Hf2ZrS4Se2 in No. 12, neutral Se-on-Hf antisite defect (SeHf), 27-atom supercell by r2SCAN+D3(BJ) => mean radial shift ⟨Δr⟩ of the defect's first neighbours (negative if inward) 0.003 Å, largest host-atom relaxation distance 0.092 Å
Ba2SnO4 in I4/mmm, In substituting for Sn, 1 in 5 by PBE => length of lattice vector a 4.244 Å, unit cell dimension c 13.45 Å, average distance from the impurity site to the 6 nearest atoms 2.185 Å, change in cell volume per atom 0.996 %
NbSe2 in P63/mmc, sheet, 2 layers by SCAN => DOS within ~0.2 eV of EF 0.835 states/eV per atom
Li6VBr4Cl4 in No. 139 by r2SCAN (remark: doubtful: the cell and its end members may not have kept one structure) => ΔE_mix vs. Fm-3m Li6VCl8 and Fm-3m Li6VBr8 11.70 meV atom⁻¹
Cs2SnI6 in Fm-3m, (111) surface, 6.7 Å film by PBE => ionization potential (IP) 5.4 eV; vs experiment: Cs2SnI6 (Fm-3m): ionisation energy = 5.92 eV (approximate value, X-ray photoelectron spectroscopy)
zincblende aluminum phosphide, Te-for-P substitution (TeP), 1/16 substitution by PBE => length of lattice vector a 5.538 Å, average distance from the impurity site to the 4 nearest atoms 2.703 Å, change in cell volume per atom 1.804 %
body-centered cubic potassium by WC => DOS within ~0.2 eV of EF 0.727 states/eV per atom, average Fermi velocity 8.382 10⁵ m/s
ordered Si0.5Ge0.5 in No. 164, neutral Ge-on-Si antisite defect (GeSi) (next to 4 Si), biaxial ε∥ = -1.2% on (0001), 32 atoms/cell by PBEsol => mean radial shift ⟨Δr⟩ of the defect's first neighbours (negative if inward) 0.034 Å, largest host-atom relaxation distance 0.043 Å